formula	symmetry	functional	remark	result
Mg₅BaGe₃	Pnma	r2SCANh	-	theoretical least direct gap 0.50 eV; theoretical band gap with spin-orbit coupling 0.46 eV; density 3.88 g/cm³; energy above competing phases 5 meV/atom
NiEr₆I₁₀	P-1	hybrid DFT (HSE06)	4f levels left out	theoretical least direct gap 1.16 eV; theoretical band gap with spin-orbit coupling 1.01 eV
AlCd₂Mg₂LiTe₆	C222	HSE06+D3	-	theoretical least direct gap 2.70 eV; theoretical band gap with spin-orbit coupling 2.41 eV; density 4.78 g/cm³; energy above competing phases 28 meV/atom
PdCa₂CsSbO₆	C2/c	hybrid DFT (HSE06)	-	theoretical least direct gap 3.55 eV